Calculated properties

[SevenNet-0 (machine-learned potential)] B2Al2NP3 in P3m1: elastic modulus C44 = 34.11 GPa, Poisson's ratio (Voigt–Reuss–Hill average) = 0.337, hardness (Vickers, empirical estimate) = 5.741 GPa, longitudinal wave speed cL in a polycrystal = 7.448 km s⁻¹, speed of sound (shear waves, polycrystal) = 3.691 km s⁻¹, Debye temperature ΘD from the average sound velocity = 517.0 K
[EAM (force field)] Co7Ni5 in Pmm2, No. 25, ε_[001] = +1%, uniaxial: atomic volume = 11.1 Å^3/atom
[rev-vdW-DF2] HgO in P3221, +2% uniaxial strain along [11-20]: E_strained − E_unstrained = 0.623 meV per atom, axial stress under uniaxial loading (tensile positive) = 0.742 GPa
[HSEsol] Sn3SSe2Te3 in P3m1, on the lattice of Pt3SSe2Te3: computed bandgap energy = 0.00 eV
[r2SCAN] Zr8Pt4Zn3Hg in Immm, No. 71: maximum first-shell bond length around platinum = 3.191 Å
[TASK] Ba2CaTe3 in P-3m1, No. 164: average electron effective mass = 0.39 m_0
[r2SCAN] CoAuCuIn3 in P-3m1, No. 164: atomic volume = 19.4 Å^3/atom
[HSE06] Sr2AgMg in P21/m: N(E) within ~0.2 eV of EF = 0.692 states/eV per atom
[GW (G₀W₀@HSE06)] Ag2CdGeS3Te in Cm, No. 8: computed bandgap energy = 1.40 eV
[rev-vdW-DF2] VTe2 in P63mc, at 0.5 GPa (remark: doubtful): highest spin magnetic moment among all atomic sites = 0.770 μB, magnetocrystalline anisotropy K per atom (K > 0 for an easy axis) = -0.164 meV per atom, MCA energy density (+ easy axis, − easy plane) = -1.064 MJ/m³
[MACE-MPA-0 (machine-learned potential)] scandium monosilicate in Pnma, No. 62: softest optical mode frequency at q = 0 (negative if unstable) = 89.92 1/cm
[PBEsol] HfSc2Pt2Ag3 in Amm2, at 10 GPa: computed bandgap energy = 0.00 eV
[PBEsol] YAuO2 in P6_3/mmc, No. 194, (0001)-plane biaxial strain: +0.5%: softest optical mode frequency at q = 0 (negative if unstable) = 22.95 1/cm, average ε∞ = 5.657, orientationally averaged refractive index in the long-wavelength limit = 2.378, birefringence (ne − no) = -0.131
[PBEsol+DMFT] CsTlMnCl4Br2 in I-4m2, No. 119: largest paramagnetic-state d-shell local moment at long times = 3.291 μB, max. d-shell μ_inst = 3.499 μB
[PBEsol] NiAgCu2Al6 in P3m1, No. 156: softest optical mode frequency at q = 0 (negative if unstable) = 77.82 1/cm
[rigid-ion Morse (force field)] Sr3Ge2O7 in I4/mmm, +1.5% uniaxial strain along [110]: E_strained − E_unstrained = 2.008 meV per atom, axial stress under uniaxial loading (tensile positive) = 3.423 GPa
[PBEsol] ZrFeCoGa in F-43m, No. 216: compression modulus = 192 GPa
[PET-MAD-S 1.6 (machine-learned potential)] Al4GaN4As in I-4m2: softest optical mode frequency at q = 0 (negative if unstable) = 107.1 1/cm
[PBEsol] CoCu2 in P2_1/m, No. 11 (remark: not the ground state): atomic volume = 11.0 Å^3/atom
[SevenNet-l3i5 (machine-learned potential)] Al2LiAgO4 in P-6m2, No. 187: formation energy from the elements = -2.25 eV per atom
[LDA] MgRuAl in Amm2, No. 38, at the lattice parameters of MgRuGa: N(E) within ~0.2 eV of EF = 0.372 states/eV per atom
[TASK] SrPtI6 in R-3m, No. 166: directionally averaged hole effective mass (harmonic mean) = 1.638 m_0
[r2SCAN] AuAgNi6In4 in P3m1: R(589 nm) = 50.47 %, n at 589 nm = 2.266, imaginary refractive index (589 nm) = 2.763, n at 193 nm = 1.299, imaginary refractive index (193 nm) = 2.049
[PBEsol] Zn8S3Se4Te in P4/mmm, No. 123: R(589 nm) = 34.94 %, n at 589 nm = 3.849, imaginary refractive index (589 nm) = 0.391, n at 193 nm = 1.288, imaginary refractive index (193 nm) = 2.146
[LDA] PbSnO3 in Fd-3m, at 6 GPa: N(E) within ~0.4 eV of EF = 0.453 states/eV per atom
[PBEsol] SiO2 in P1: computed bandgap energy = 5.73 eV; vs measured: SiO2 (amorphous, fused silica): band gap = 9.0 eV (298 K)
[PBEsol] Ag3VSSe3 in R3m, No. 160: atomic volume = 26.8 Å^3/atom
[r2SCAN] BaPdSn2 in Pnma: atomic volume = 27.1 Å^3/atom
[MACE-MPA-0 (machine-learned potential)] Sc3In2Ga2N7 in R3m, No. 160: compression modulus = 181 GPa
[PBEsol+SOC] C4H12Cl2CuN20 in P4nc: highest spin magnetic moment among all atomic sites = 0.599 μB, maximum absolute local orbital moment = 0.087 μB
[PBEsol] Cr4Al3 in I4/mmm, No. 139, (001)-plane biaxial strain: -1.6%: N(E) within ~0.2 eV of EF = 0.549 states/eV per atom, spin polarization near the Fermi level = -12.24 %, highest spin magnetic moment among all atomic sites = 0.726 μB, E_strained − E_unstrained = 6.661 meV per atom, mean in-plane stress σ∥ (positive = tensile) = -5.083 GPa
[HSE06] BaMgAg2V2O8 in P-3, No. 147, ε_[0001] = +1.6%, uniaxial: computed bandgap energy = 4.34 eV